Calculated properties

According to HSE06+SOC, holes in Cu2SnTe3 [Imm2] has a Seebeck coefficient at 600 K (doping 1e+18 per cm³) of -26 μV/K, a Seebeck coefficient at 600 K (doping 1e+19 per cm³) of 0 μV/K, a Seebeck coefficient at 600 K (doping 1e+20 per cm³) of 113 μV/K and a Seebeck coefficient at 600 K (doping 1e+21 per cm³) of 55 μV/K.